DFT results

PBEsol on HSE06 geometries gives gallium incorporated on the aluminum sublattice complexed with gallium incorporated on the aluminum sublattice (Ga(Al)–Ga(Al)) in sapphire (aluminum oxide) (charge +1, spin 1/2, about C1 symmetry, nucleus: O with 3 Al at 1.85 to 2.01 Å and 1 Ga at 1.89 Å, 2.89 Å from the atom with the most spin) a ¹⁷O A_iso of 0.09 MHz, a ¹⁷O dipolar hyperfine coupling T (A∥ = a_iso + 2T) of -4.91 MHz, a ¹⁷O quadrupole coupling constant of -2.96 MHz and a Voronoi spin population of the atom of 0.028 electrons.
rev-vdW-DF2 gives an ordered monolayer of the carboxylic acid C13H23F3O2 (R-COOH → RCOO* + ½ H2, R = 12,12,12-trifluorododecyl) on unmodified TiN (100) surface (3.2 molecules per square nanometre, with 2 in the computational cell) (remark: this kind of calculation missed its lab check) a monolayer thickness (top atom of the uncoated surface to top atom of the molecules, excluding H) of 12.6 Å.
optB88-vdW//rev-vdW-DF2 predicts that adsorbed HN(CH3)2 on Al/Ru-terminated RuAl(110) (remark: the same calculation in rev-vdW-DF2 missed its lab check on binding energies) has a harmonic free energy of adsorption at 10 Pa and 200 °C of 0.00 eV, a harmonic free energy of adsorption at 10 Pa and 300 °C of 0.25 eV and a harmonic free energy of adsorption at 10 Pa and 400 °C of 0.50 eV.
LAK on r2SCAN geometries predicts that an O atom (bonded to 2 Ga and 1 Zn at 1.85 to 1.96 Å) in amorphous Ga-Zn oxide (Ga:Zn = 2:1) (defect-free, quenched sample 7) (remark: such values missed their lab check; a learned potential made the glass) has a ¹⁷O quadrupolar coupling constant C_Q of 5.48 MHz.
HSE06 ΔSCF gives a Hf atom (bonded to 6 O at 2.11 to 2.23 Å and 1 F at 2.11 Å; bonded to the added F; 5.2 Å into the amorphous HfO2 from the interface) at an O vacancy with added F (charge +1; 5.5 Å into the amorphous HfO2 from the interface) in a stack of amorphous In2O3 capped with amorphous HfO2 (remark: atoms' shifts narrowly missed their lab check; one small model of the interface; the frozen core made Hf's shifts 21% too large in test molecules) a ΔBE(Hf 4f) vs. the interior mean of defect-free amorphous HfO2 of 0.75 eV.
r2SCAN predicts that beryllium incorporated on the indium sublattice complexed with a phosphorus-on-indium antisite (Be(In)–P(In)) in cubic indium phosphide (space group No. 216) (charge 0, Cs symmetry, local vibrational mode: the 3rd highest of 13 found about its light atoms) (remark: further local modes may be missing) has a fraction of the mode's kinetic energy localized on the defect's Be atom of 0.73, a kinetic energy distribution (KED) fraction for one phosphorus atom 2.27 Å from the defect's beryllium of 0.07, a squared amplitude of the mode's normalized mass-weighted eigenvector on one P atom 2.31 Å from the defect's P of 0.05, a greater of the fractional contributions to the mode kinetic energy from the 2 P neighbours 2.24 Å away from the Be of the defect of 0.03, a lesser of the fractional contributions to the mode kinetic energy from the 2 P neighbours 2.24 Å away from the Be of the defect of 0.03 and a fraction of the mode's kinetic energy localized on the defect's P atom of 0.03.
LAK on r2SCAN geometries gives an O atom (bonded to 3 Ga; 2.79 Å from the defect) at interstitial H (charge -1; as a hydroxyl; nearest metals Ga at 2.4 Å, Ga at 2.5 Å, Zn at 2.8 Å, Ga at 2.9 Å and Ga at 3.0 Å) in a-GaZnO (Ga:Zn = 5:1) (remark: such values missed their lab check; a learned potential made the glass; metals trap two of the electrons; includes a lasting rearrangement of the glass) a ¹⁷O quadrupolar coupling constant C_Q of 5.02 MHz.
optB86b-vdW on r2SCAN geometries gives lanthanum at a substitutional site (La(Ta)) in cubic tantalum (space group No. 229) (remark: not checked against measurements) a dissolution energy of La, referenced to bulk La of 2.25 eV.
ωB97X-D3(BJ) predicts that Zn(C2H5)2 + NH2 → Zn(C2H4)(C2H5) + NH3 (abstraction, gas phase) has a change in entropy from reactants to products at 298 K and 1 bar of 0.4 J/(mol K) and a ΔZPE of reaction of 2.5 kJ/mol.
PBEsol gives Mn at the grain boundary of a Σ13 (510)[001] symmetric tilt bicrystal of bcc Mo (dopant on Mo site, 3.95 dopant atoms/nm²) (remark: the functionals differ on the solute's moment) a Mn solute magnetic moment of 0.00 Bohr magnetons.
ωB97M-V//ωB97X-D3(BJ) predicts that gaseous Sb(SMe)3 (name: tris(methanethiolato)antimony) has an energy of the relaxed cation relative to the cation at the neutral geometry of -0.45 eV.
PBEsol gives Ruddlesden-Popper Sr5Ti4O13 with 2 K for Sr and 2 Ta for Ti in 2 formula units (lowest arrangement found, stress-free, space group C2, the ideal Ruddlesden-Popper cell's axes a ≤ b) (remark: the same calculation in r2SCAN+rVV10 missed its lab check; the cell is polar, so this may be a frozen ferroelectric's response) a soft-mode wavenumber along a of 32 cm^-1, a soft-mode wavenumber along b of 32 cm^-1, a soft-mode frequency (E ∥ c) of 104 cm^-1, a fraction of the a-axis ionic permittivity due to the soft mode of 0.14, a proportion of the ionic dielectric response along b arising from the soft phonon of 0.21 and a fraction of the c-axis ionic permittivity due to the soft mode of 0.18.
r2SCAN predicts that an In atom (bonded to 5 O; 3.26 Å from the defect) at interstitial H (charge +1; as a hydroxyl; nearest metals Zn at 2.3 Å, Zn at 2.4 Å, Zn at 2.6 Å, In at 2.8 Å and Zn at 3.0 Å) in a-In–Ga–Zn–O with cation ratio In:Ga:Zn = 5:1:3 (remark: such values missed their lab check, which had only other elements; a learned potential made the glass) has a ¹¹⁵In quadrupolar coupling constant C_Q of -220 MHz and an asymmetry η_Q of the quadrupole coupling tensor of 0.76.
r2SCAN+rVV10//rev-vdW-DF2 predicts that the decomposition of SiH2I2* to SiHI2* + H* over silicon-terminated CoSi2(111) with preadsorbed cobalt (5.4 atoms/nm²) (cell cross-section 1.12 nm^2) (remark: the same calculation in rev-vdW-DF2 missed its lab check on clean surfaces' barriers; may include the slab's own magnetism; no saddle was found on the path; it binds differently on the clean surface; the clean surface's value is doubtful) has an adsorbate-induced change in the proposed pathway's maximum energy with respect to the clean surface (gas reference) of -2.56 eV.
r2SCAN on HSE06 geometries predicts that Os on Mg's site in MgO (space group Fm-3m) (charge +2, spin 1, about D4h symmetry) has an integrated spin density summed over all Mg sites of 0.02 electrons, an integrated spin density summed over all O sites of 0.56 electrons and an integrated spin density summed over all Os sites of 1.42 electrons.
PBE0-D4//rev-vdW-DF2 predicts that Cu4(C3H9O3P)4(O2CCF3)4 (solid, SMILES for C3H9O3P: COP(OC)OC) (ordered model of a disordered molecular solid, P-1 symmetry, primitive-cell Z = 2) (remark: the same calculation in rev-vdW-DF2 missed its lab check on differences between like compounds; melting and decomposition are ignored; this method overstates metal-organics' vapor pressures, on average over tenfold) has a log10(p_vap/Pa) at 125 °C of 0.5.
ωB97X-D3(BJ) gives gaseous Hf(NMe2)3(O2CH) (name: tris(dimethylamido)(formato)hafnium) a ZPE of 7.338 eV.
rev-vdW-DF2 predicts that Hf(HI)(NH)I3* → Hf(NH)I3* + HI* on Hf/N-terminated HfN(100) (remark: freeing the products takes more than this barrier; a reactant or product has no intact minimum) has a hafnium-iodine distance in the activated complex (bond being broken) of 4.37 Å, a magnitude of the imaginary frequency at the transition state in the rigid-slab approximation of 10 cm^-1, a net QTAIM charge on the adsorbate in the transition state of -1.07 e and a ZPE correction to the forward barrier of -0.01 eV.
PBE0-D3(BJ)//ωB97X-D3(BJ) gives the initial complex of RuF5 with Al(CH3)2Cl on the gas-phase ligand-exchange pathway to RuClF4 + Al(CH3)2F (multiplicity = 4) (remark: not checked against measurements) a H(298 K) − ΣH(free reactants, 298 K) of -140.3 kJ/mol.
r2SCAN+rVV10 gives monoclinic (P21/c) ZrO2 with Se on 3.12% of the anion sites (relaxed lattice, Zr32O62Se2 simulation cell) a monoclinic β angle of 98.6 deg and an average volume per cation of 35.48 Å³.
r2SCAN gives interstitial O in amorphous In-Ga-Zn oxide (In:Ga:Zn = 4:1:1) (charge 0, as a peroxide ion, with O bonded to Ga at 2.00 Å, In at 2.26 Å, Zn at 2.30 Å, and O bonded to Zn at 1.99 Å, Ga at 2.03 Å, In at 2.28 Å) (remark: a learned potential made the glass) an O–O bond distance of 1.523 Å, a highest harmonic wavenumber of the defect with the host atoms frozen of 819 cm^-1 and a mean Bader atomic charge Q_B of the specified O atoms of -0.73 e.
optB88-vdW//rev-vdW-DF2 gives the reaction Ir(MeCp)(cod)* + O* → Ir(cyclo[CCH2CH2CHCHCH2CH2CH])(MeCp)* + OH* on Ir(100) (cod: 1,5-cyclooctadiene) (remark: the same calculation in rev-vdW-DF2 missed its lab check; a lower path, on which other bonds change too, may exist) an activation barrier with respect to the separately adsorbed reactants of 0.64 eV.
DD-RSH-CAM gives Pd on Li's site in ferroelectric LiNbO3 (space group R3c) (remark: this charge state isn't settled) a distance between Pd and its nearest neighbor O in the +1 charge state of 2.19 Å, a Pd off-site displacement, q = +1 of 0.11 Å, a distance between Pd and its nearest neighbor O in the 0 charge state of 2.19 Å, a Pd off-site displacement, q = 0 of 0.07 Å, a distance between Pd and its nearest neighbor O in the -1 charge state of 2.19 Å and a Pd off-site displacement, q = -1 of 1.01 Å.
r2SCAN predicts that Li migration by the interstitial mechanism in Ta4N5 (space group I4/m) (remark: not checked against measurements; the whole cell distorts, so it may depend on the cell's size; a lower path may be missing) has an E_m along [001] of 5.32 eV, an upper bound on the migration barrier for three-dimensional diffusion of 5.40 eV and a dissolution energy of Li at the rate-limiting saddle point (reference: bulk lithium) of 4.15 eV.
RPBE predicts that one adsorbed Ti atom on an Rh(111) substrate (remark: the same calculation in r2SCAN+rVV10 missed its lab check on barriers) has a ΔE_hop, easy direction of 0.282 eV.
PBE0-D3(BJ) on r2SCAN+rVV10 geometries predicts that the reaction Hf-O + H2S → Hf-SH + H-O of one molecule with one Hf-O bond in vitreous HfSiO4 (bond selected as typical, Hf–O distance 2.06 Å, first shell of 6 O for the attacked Hf and 3 Hf for the leaving O, Hf–O–Hf angles involving the bond 111°, 115°) (remark: a learned potential made the glass) has a computed band gap E_g at Γ of the pristine host (no molecule present) of 6.71 eV and a computed E_g (supercell, Γ, pre-reaction complex) of 5.96 eV.
DD-PBE0 predicts that the Cl-for-O substitution in amorphous Ga-Zn oxide with 1 Ga to every 1 Zn (E_F = E_C, with ½Cl2 and ½O2 as reference states) (remark: a learned potential made the glass; not checked against measurements) has a standard deviation of the formation energy over sites, charge state +1 of 0.33 eV.
r2SCAN predicts that Pbca ZrO2 doped with 3.12% Mg on the cation sublattice, with 1.56% charge-compensating plus 3.12% uncompensated vacancies on the O sublattice (0 GPa, Zr31MgO61 quasirandom supercell, single configuration) (remark: not checked against measurements) has a computed energy band gap (counting any defect levels) of 1.67 eV.
r2SCAN+rVV10 gives the etch step (*Ge)(*GeH)Ge(OH)2 + H2O(g) + H2O(g) → (*Ge)Ge(OH)3 + *GeH2 + H2O(g) (H2O breaking the Ge-Ge chain bond, with a second H2O as the proton's relay; once the site has reacted with 1 H2O) on Ge(110), with one H on each top Ge atom (1.36 nm² cell) (remark: the saddle covers only a later part of the step) a Ge-O distance at the transition state (a bond that the reaction forms) of 1.84 Å, a O-H distance at the transition state (a bond that the reaction forms) of 1.01 Å, a Ge-H distance at the transition state (a bond that the reaction forms) of 1.93 Å, a transition-state O-H bond length, shorter of the two bonds broken of 1.15 Å, a transition-state O-H bond length, longer of the two bonds broken of 1.63 Å and a TS bond distance of the Ge–Ge bond cleaved in the reaction of 3.87 Å.
HSE06 ΔSCF on r2SCAN geometries gives an O atom (neighbours In at 2.07 Å (which has 4 O), In at 2.11 Å (5 O), In at 2.14 Å (5 O); 2.1 Å from the defect) at an O vacancy (charge +2; the missing O was bonded to 4 In; nearest metals In at 2.2 Å, In at 2.6 Å, In at 2.7 Å, In at 2.8 Å and In at 3.6 Å) in amorphous-phase In2O3 (remark: not checked against measurements; a learned potential made the glass; includes a lasting rearrangement of the glass; without the cell's charged background, about 0.2 eV higher per unit of positive charge) an O 1s XPS binding energy shift vs. the mean over O atoms in the defect-free film of 0.58 eV.
r2SCAN on HSE06 geometries predicts that cobalt incorporated on the silicon sublattice (Co(Si)) in zinc-blende Si0.5Ge0.5 (space group No. 216) (an ordered alloy, charge 0, spin 1/2, about C3v symmetry, nucleus: Co with 4 Ge at 2.35 to 2.40 Å, part of the defect and with the most spin) (remark: transition-metal guests' couplings missed their lab check; may be spin-contaminated; the orbital term is left out, and may be large; in a test radical the isotropic part was over 25% off the all-electron value) has a ⁵⁹Co isotropic hyperfine parameter a of -45.6 MHz and an axial hyperfine interaction constant b for Co-59 (A∥ = a + 2b) of 57.3 MHz.
optB88-vdW//rev-vdW-DF2 gives Si2H6 adsorbed on Si-terminated MnP-type RhSi(011) (axes b < a < c) precovered with 8.8 Cl per nm² (1.58 nm² cell) (remark: the same calculation in rev-vdW-DF2 missed its lab check on clean surfaces; an adsorbed state may be short-lived; it binds differently on the clean surface) a change in E_ads with respect to the pristine surface (positive = less strongly bound) of 0.31 eV.